First-principles data

Ta2MoO6 in P42/mnm, (001) surface, 8.5 Å film by SCAN+rVV10 → work function φ 3.62 eV
Sb2SSeTe, Sb-site Pb (site 4 of 6) in a sheet, 1/18 substitution by LDA (remark: doubtful: the cells may differ in a second way, such as a distortion that only some of them made, so their differences needn't come from the stated change) → work function φ 5.63 eV